[LDA] (3 1 1) fluorite-type strontium fluoride surface, film thickness 10.6 Å: ionization potential = 7.25 eV [experimental value: SrF2 (Fm-3m): ionisation energy = 10.96 eV (printed as work function, Fermi energy plus half the gap)]